Co-doped Σ5 (001) twist grain boundary in fcc Cu, solute coverage of one atom per 0.64 nm² / r2SCAN (remark: not checked against measurements) / free-surface segregation energy from a substitutional site in bulk Cu (negative if bound) (solute left where the cleavage finds it) 0.11 eV